Calculated properties

According to PET-OMat-S (machine-learned potential), CdHgZnSe3 [No. 25] has a bulk modulus B of 46 GPa.
According to r2SCAN, LiIrSSe [No. 160] has a directionally averaged hole effective mass (harmonic mean) of 1.047 m₀.
At the HSEsol level, CSi3 [No. 59] shows a mean atomic volume of 14.6 Å3/atom.
At the PBEsol level, Cs4Br2IClF4 [Amm2] shows a shear modulus (VRH average) of 6.59 GPa, a Hill-averaged Young's modulus of 17.57 GPa, a largest normal-mode wavenumber at the simulation cell's Brillouin-zone center of 332.8 cm⁻¹, an excess enthalpy over a mechanical mixture of I4mm Cs2BrClF2 and I4mm Cs2BrIF2 of 6.397 meV per atom, a ν (Hill average) of 0.333 and a longitudinal sound speed in the polycrystalline material of 2.496 km/s.